Calculated properties

* Ca2MnCrN4 in Pmmn: DFT (r2SCAN) ħω_p 0.32 eV, v_F,rms 1.23 ×10⁵ m/s, ρ_0λ product 661 ×10⁻¹⁶ Ω m², minimum plasma energy ħω_p 0.19 eV, largest principal plasma frequency 0.38 eV, resistivity–mean free path product along the best axis 508 ×10⁻¹⁶ Ω m²
* Y2In2AlSn3 in No. 47: DFT (r2SCAN) N(E_F) 0.42 per eV per atom